Calculated properties

Task: estimate the PET-OMat-S (machine-learned potential) result for PdIrCo₂Si₄ (palladium iridium cobalt silicide) (space group No. 6) (superlattice with 1/1 periodicity).
Answer: elastic Debye temperature 438.7 K

Q: What does PET-OMat-S (machine-learned potential) give for ordered GaP₀.₂₅As₀.₂₅Sb₀.₅ (space group No. 8)?
A: The elastic Debye temperature is 282.4 K.

Q: What does SevenNet-l3i5 (machine-learned potential) give for Ba₂AsPBr₂ (space group No. 1) (superlattice with 1/1 periodicity)?
A: The elastic Debye temperature is 159.4 K.

Task: estimate the MACE-MPA-0 (machine-learned potential) result for GaSbSe₃ (space group No. 9).
Answer: elastic Debye temperature 146.8 K